Computed values

[PET-OMAD-S (machine-learned potential)] Sn4GeSi7 [Pm]: arithmetic mean of the Voigt and Reuss shear moduli = 32.08 GPa, aggregate Young's modulus Y (VRH) = 82.47 GPa
[PET-OMAD-S (machine-learned potential)] ordered ZnTe0.75Se0.25 [No. 215]: arithmetic mean of the Voigt and Reuss shear moduli = 23.96 GPa, aggregate Young's modulus Y (VRH) = 62.20 GPa, elastic stiffness constant C11 = 71.78 GPa, elastic stiffness constant C12 = 41.15 GPa, elastic stiffness constant C44 = 32.34 GPa, VRH Poisson's ratio = 0.298
[MACE-MPA-0 (machine-learned potential)] Lu3LaB [Pm-3m]: arithmetic mean of the Voigt and Reuss shear moduli = 32.97 GPa, aggregate Young's modulus Y (VRH) = 77.79 GPa, elastic stiffness constant C11 = 91.87 GPa, elastic stiffness constant C12 = 14.84 GPa, elastic stiffness constant C44 = 29.71 GPa, VRH Poisson's ratio = 0.180
[SevenNet-0 (machine-learned potential)] ordered HgS0.5Te0.5 [No. 156]: arithmetic mean of the Voigt and Reuss shear moduli = 5.67 GPa, aggregate Young's modulus Y (VRH) = 16.18 GPa, elastic stiffness constant C11 = 43.44 GPa, elastic stiffness constant C12 = 33.27 GPa, elastic stiffness constant C13 = 30.06 GPa, elastic stiffness constant C33 = 56.79 GPa
[PET-MAD-S 1.6 (machine-learned potential)] Na2InClBr2 [P3m1]: arithmetic mean of the Voigt and Reuss shear moduli = 10.59 GPa, aggregate Young's modulus Y (VRH) = 27.34 GPa, elastic stiffness constant C11 = 33.68 GPa, elastic stiffness constant C12 = 12.72 GPa, elastic stiffness constant C13 = 17.27 GPa, elastic stiffness constant C33 = 34.88 GPa
[SevenNet-l3i5 (machine-learned potential)] PbTiBa2O6 [No. 123]: arithmetic mean of the Voigt and Reuss shear moduli = 76.55 GPa, aggregate Young's modulus Y (VRH) = 189.3 GPa, elastic stiffness constant C11 = 223.8 GPa, elastic stiffness constant C12 = 71.23 GPa, elastic stiffness constant C13 = 65.66 GPa, elastic stiffness constant C33 = 225.5 GPa
[PBEsol] YN [No. 194]: arithmetic mean of the Voigt and Reuss shear moduli = 52.34 GPa, aggregate Young's modulus Y (VRH) = 139.5 GPa, VRH Poisson's ratio = 0.332
[PET-OMat-S (machine-learned potential)] NiPtGe [No. 119]: arithmetic mean of the Voigt and Reuss shear moduli = 32.89 GPa, aggregate Young's modulus Y (VRH) = 92.26 GPa, elastic stiffness constant C11 = 181.9 GPa, elastic stiffness constant C12 = 155.6 GPa, elastic stiffness constant C13 = 143.3 GPa, elastic stiffness constant C33 = 175.4 GPa
[PET-OMat-S (machine-learned potential)] Mo3B [No. 63]: arithmetic mean of the Voigt and Reuss shear moduli = 106.8 GPa, aggregate Young's modulus Y (VRH) = 282.3 GPa, VRH Poisson's ratio = 0.322, polycrystalline longitudinal sound velocity = 6.585 km s⁻¹, speed of sound (shear waves, polycrystal) = 3.377 km s⁻¹, Debye temperature ΘD from the average sound velocity = 476.0 K
[SevenNet-0 (machine-learned potential)] MgSnZn2O4 [C2/m]: arithmetic mean of the Voigt and Reuss shear moduli = 29.36 GPa, aggregate Young's modulus Y (VRH) = 79.29 GPa, VRH Poisson's ratio = 0.350, polycrystalline longitudinal sound velocity = 4.698 km s⁻¹, speed of sound (shear waves, polycrystal) = 2.256 km s⁻¹, Debye temperature ΘD from the average sound velocity = 328.5 K
[MACE-MPA-0 (machine-learned potential)] CrTiMoN3 [P3m1]: arithmetic mean of the Voigt and Reuss shear moduli = 66.11 GPa, aggregate Young's modulus Y (VRH) = 181.3 GPa, elastic stiffness constant C11 = 371.3 GPa, elastic stiffness constant C12 = 168.9 GPa, elastic stiffness constant C13 = 194.8 GPa, elastic stiffness constant C33 = 272.7 GPa
[PET-OMAD-S (machine-learned potential)] In4BAsSb4 [No. 160]: arithmetic mean of the Voigt and Reuss shear moduli = 20.81 GPa, aggregate Young's modulus Y (VRH) = 54.67 GPa, elastic stiffness constant C11 = 74.46 GPa, elastic stiffness constant C12 = 32.54 GPa, elastic stiffness constant C13 = 32.78 GPa, elastic stiffness constant C33 = 97.34 GPa
[SevenNet-0 (machine-learned potential)] TaNa4O4 [No. 87]: arithmetic mean of the Voigt and Reuss shear moduli = 17.29 GPa, aggregate Young's modulus Y (VRH) = 45.42 GPa, elastic stiffness constant C11 = 47.57 GPa, elastic stiffness constant C12 = 32.82 GPa, elastic stiffness constant C13 = 37.05 GPa, elastic stiffness constant C33 = 64.48 GPa
[PET-OMat-S (machine-learned potential)] NbTa5N6 [No. 8]: arithmetic mean of the Voigt and Reuss shear moduli = 179.7 GPa, aggregate Young's modulus Y (VRH) = 451.3 GPa, VRH Poisson's ratio = 0.255, polycrystalline longitudinal sound velocity = 6.511 km s⁻¹, speed of sound (shear waves, polycrystal) = 3.732 km s⁻¹, Debye temperature ΘD from the average sound velocity = 545.2 K
[SevenNet-l3i5 (machine-learned potential)] AlGaIn3N5 [No. 8]: arithmetic mean of the Voigt and Reuss shear moduli = 63.75 GPa, aggregate Young's modulus Y (VRH) = 166.9 GPa
[MACE-MPA-0 (machine-learned potential)] GaAlY2O6 [No. 146]: arithmetic mean of the Voigt and Reuss shear moduli = 67.44 GPa, aggregate Young's modulus Y (VRH) = 177.9 GPa, elastic stiffness constant C11 = 281.7 GPa, elastic stiffness constant C12 = 132.4 GPa, elastic stiffness constant C13 = 111.0 GPa, elastic stiffness constant C33 = 220.7 GPa